First-principles data

r2SCAN + spin-orbit coupling predicts that thallium cadmium iodide (Tl4CdI6) (P4/mnc) has a SOC-induced valence-band spin splitting of 0.00 meV, a linear-in-k valence-band spin-splitting parameter of 0.00 eV Å, a conduction-band spin splitting Δ_c of 0.00 meV and a spin-splitting parameter α of the conduction band of 0.00 eV Å.